{"compound": "BaSrInAsO6", "space_group": "F-43m, #216", "method": "DFT (PBEsol)", "remark": "doubtful", "hole effective mass (harmonic mean over directions) [m0]": 1.064}